First-principles data

- monoclinic TlKIn2O2 [Cm]: PBEsol mean atomic volume 21.8 Å³ per atom
- tetragonal LaSnO [P4/nmm]: r²SCAN mean atomic volume 23.4 Å³ per atom
- orthorhombic Cd4MgHgBe2Te8 [Imm2]: PBEsol mean atomic volume 30.8 Å³ per atom
- monoclinic Ni3Ag6In2 [C2/m]: HSE12s+SOC mean atomic volume 16.2 Å³ per atom